Simulation summary

Nd2Ru3Fe3Si4 (P2/m) was studied in PET-OMat-S (machine-learned potential), where its ΔEf equals -0.56 eV per atom.
Within MACE-MPA-0 (machine-learned potential), MnPdCoNi5 (Pmm2) is found to have a lowest ω_opt(Γ) (< 0 if imaginary) of 128.0 cm^-1.
aluminum (Im-3m) was studied in LDA, where its density of states N(E) averaged over approximately EF ± 0.2 eV equals 0.418 states/eV per atom and its ⟨vF⟩ equals 16.18 10⁵ m/s.
Within r2SCAN, TiAlAs (Fdd2) (+3.6% biaxial strain in the (001) plane) is found to have a maximum distance from Ti to its first-shell neighbors of 2.978 Å and an out-of-plane strain ε⊥ for the (001) orientation of -0.963 %.